{"compound": "HfO2", "space_group": "Pca2_1", "system": "Ti_Hf-Zr_Hf complex, charge -2, spin 1, about C1 symmetry, nucleus: Hf with 7 O at 2.06 to 2.23 Å, 3.38 Å from the atom with the most spin", "method": "r2SCAN on HSE06 geometries", "remark": "hardly checked against measurements for such a metal; the electron may be partly the host's own; the isotropic part lacks core polarization", "isotropic component of the ¹⁷⁷Hf hyperfine tensor [MHz]": 2.73, "dipolar ¹⁷⁷Hf hyperfine coupling constant T (A∥ = a_iso + 2T) [MHz]": -0.17}